Computed values

a learned potential, harmonic, on a structure that the potential relaxed and DFT didn't gives LuIr3Be2 (space group P6/mmm) a lowest optical phonon at Γ (negative if imaginary) by a learned potential of 55 cm⁻¹, a highest phonon at Γ without the LO shift by a learned potential of 674 cm⁻¹, a lowest phonon among the waves that double the cell (negative if imaginary) by a learned potential of -63 cm⁻¹, a most imaginary phonon (negative, or 0 if there is none) by a learned potential of -63 cm⁻¹ and a top of the phonon spectrum by a learned potential of 702 cm⁻¹.

PET-OMAD, harmonic (on a structure that the potential relaxed and DFT didn't) gives RhCuH2 (space group P4/mmm) (element: H) a lowest optical phonon at Γ (negative if imaginary) by a learned potential of 170 cm⁻¹, a highest phonon at Γ without the LO shift by a learned potential of 1015 cm⁻¹, a lowest phonon among the waves that double the cell (negative if imaginary) by a learned potential of 70 cm⁻¹, a most imaginary phonon (negative, or 0 if there is none) by a learned potential of 0 cm⁻¹, a top of the phonon spectrum by a learned potential of 1227 cm⁻¹ and a mean phonon frequency by a learned potential of 426 cm⁻¹.

PET-OMAD, harmonic, on a structure that the potential relaxed and DFT didn't predicts that Ru₂Ba₂B₂H (space group #115) has a lowest optical phonon at Γ (negative if imaginary) by a learned potential of 42 cm⁻¹, a highest phonon at Γ without the LO shift by a learned potential of 795 cm⁻¹, a lowest phonon among the waves that double the cell (negative if imaginary) by a learned potential of 10 cm⁻¹, a most imaginary phonon (negative, or 0 if there is none) by a learned potential of 0 cm⁻¹, a top of the phonon spectrum by a learned potential of 806 cm⁻¹ and a mean phonon frequency by a learned potential of 316 cm⁻¹.

a learned potential, harmonic, on a structure that the potential relaxed and DFT didn't gives chalcopyrite-type LiPN₂ a lowest optical phonon at Γ (negative if imaginary) by a learned potential of 326 cm⁻¹, a highest phonon at Γ without the LO shift by a learned potential of 1083 cm⁻¹, a lowest phonon among the waves that double the cell (negative if imaginary) by a learned potential of 145 cm⁻¹, a most imaginary phonon (negative, or 0 if there is none) by a learned potential of 0 cm⁻¹, a top of the phonon spectrum by a learned potential of 1226 cm⁻¹ and a mean phonon frequency by a learned potential of 588 cm⁻¹.